We ran rev-vdW-DF2//r2SCAN+rVV10 on acetic acid adsorbed on methylated amorphous SiO2 (a model of SiOCH), with 2.8 Si-CH3 and 1.4 OH per nm² (1.45 nm² cell) (remark: not checked against measurements; a lower, reacted state exists; one patch of a glass that a learned potential made; the slab may have a lower form) and found that its non-dissociative adsorption energy (negative if bound) is -0.79 eV.